First-principles data

With DFT (r2SCAN), we obtain for a neutral Cu vacancy in SrCuSi3 (space group I4mm) (25-atom cell) a density of states N(E) averaged over approximately E_F ± 0.4 eV of 0.255 states/eV per atom.
With DFT-PBEsol, we obtain for antimony on the phosphorus site (Sb_P) (3-fold site) in Ca3Cu2Zn2P4 (space group P-3m1) (sublattice concentration 1/12) a substitution energy of 1.03 eV.
Calculations on the (110) TiRhCu surface (space group I4mm) (8.9 Å thick film) with DFT-PBEsol yield a workfunction of 4.58 eV.
With r²SCAN+D3(BJ), we obtain for a sheet of Ga2SeS (space group Imm2) (2 layers) (remark: doubtful) an electron effective mass of 0.37 m0.
With DFT (r2SCAN), we obtain for a neutral missing calcium atom (v_Ca) in Ca2RhPd3Ge4 (space group P-4m2) (40-site supercell, all Δμ = 0 relative to the elemental phases) a formation energy E_f of 3.31 eV.
Calculations on Sn2GeSi (space group P-3m1) with MACE-MPA-0 (machine-learned potential) yield a G_Hill of 19.77 GPa, an E_VRH of 52.40 GPa, an elastic modulus C11 of 63.26 GPa, an elastic modulus C12 of 32.75 GPa, an elastic modulus C13 of 40.92 GPa and an elastic modulus C33 of 118.8 GPa.
With MACE-MPA-0 (machine-learned potential), we obtain for the (100) Ta4WC5 surface (space group C2/m) (9.0 Å thick film) a surface formation energy of 2.86 J m⁻².
With optB88-vdW, we obtain for HfPdSi (space group Pnma) a calculated energy of the lowest unoccupied state relative to the highest occupied state of 0.000 eV.
With HISS, we obtain for a sheet of SiSe (space group Cmc21) (2 monolayers) a calculated lowest direct band-gap energy E_dir of 1.448 eV and a reciprocal of the direction-averaged inverse hole effective mass of 0.869 m0.
With DFT (r2SCAN), we obtain for the (110) half-Heusler LiGaSi surface (16.4 Å thick film) (remark: doubtful) a workfunction of 4.10 eV.
With r²SCAN+D3(BJ)-ATM+SOC, we obtain for the (10-10) V6Au surface (space group R-3) (9.7 Å thick film) a density of states N(E) averaged over approximately E_F ± 0.2 eV of 1.114 states/eV per atom.
With DFT (LDA), we obtain for the (0001) alpha-Ga2O3 surface (space group R-3c) (4.5 Å thick film) an ionization potential of 6.49 eV.
With DFT-PBEsol, we obtain for LuCuIn (space group P31m) a density of states N(E) averaged over approximately E_F ± 0.4 eV of 0.403 states/eV per atom.
With DFT (r2SCAN), we obtain for Hf6PtTe2 (space group P-62m) a density of states N(E) averaged over approximately E_F ± 0.2 eV of 0.464 states/eV per atom.
With DFT-PBEsol, we obtain for ruthenium on the titanium site (Ru_Ti) in γ-TiAl (space group P4/mmm) (25% Ru-doped) a density of states N(E) averaged over approximately E_F ± 0.4 eV of 0.812 states/eV per atom.
Calculations on cadmium on the platinum site (Cd_Pt) in fluorite-type PtAl2 (space group Fm-3m) (sublattice concentration 1/16) with DFT (r2SCAN) yield a length of lattice vector a of 5.927 Å, a ⟨d_NN⟩ (dopant site, 8-fold coordination) of 2.724 Å and a per-atom volume change ΔV/V_0 of 1.163 %.
With DD-RSH-CAM, we obtain for a neutral missing oxygen atom (v_O) (site 2 of 2) in YLuSc2O6 (space group R3) (40-atom supercell) a calculated largest E_g near the Fermi energy of 4.158 eV and a calculated energy of the lowest unoccupied state relative to the highest occupied state of 3.219 eV.
With DFT-PBEsol, we obtain for ZnAlPS (space group Cm) a G_Hill of 40.43 GPa, an E_VRH of 104.1 GPa, a Poisson's ratio (Voigt–Reuss–Hill average) of 0.287, a longitudinal acoustic velocity (polycrystalline average) of 6.450 km s⁻¹, a transverse sound velocity v_t of the polycrystalline aggregate of 3.525 km s⁻¹ and a Debye temperature derived from elastic moduli of 432.4 K.
With hybrid DFT (HSE06), we obtain for Ta12FeOsRu2 (space group Cm) an average volume per atom of 16.5 Å³ per atom.
Calculations on the (100) surface of LaRhNiGa2 (space group P4/nmm) (6.4 Å film) with DFT (r2SCAN) yield a workfunction of 3.76 eV.
Calculations on sulfur on the selenium site (S_Se) (next to 2 Ga and 2 In) in In3Ga3Se8 (space group R-3m) (sublattice concentration 1/16) with BEEF-vdW (remark: doubtful: it includes the strain energy of another functional's geometry) yield a substitution energy of -0.14 eV.
With DFT (r2SCAN), we obtain for the (010) surface of In2Al3Sb5 (space group Imm2) (11.1 Å film) an electron affinity of 4.02 eV.
Calculations on ScAgZn4 (space group P63mc) with HSE03 (remark: doubtful) yield an E_mix (ref. ScZn2 and AgZn2, both P63/mmc) of -2.027 meV atom⁻¹.
Calculations on Ir6Rh6Ti3Al (space group Fmm2) with PET-OMAD-S (machine-learned potential) yield a bulk modulus B_0 of 267 GPa.